formula & space group & method & volume [Å³ per atom] \\
\hline
Cu2CaGeS4 & I-42m & r2SCANh & 20.4 \\
GaFe4B4 & P-4m2 & DFT (r2SCAN) & 8.7 \\
Rb4SnGeSi2 & I-4 & r2SCAN+rVV10 & 35.0 \\
Cu4Al3Te7 & Cmc21 & DFT (r2SCAN) & 27.0 \\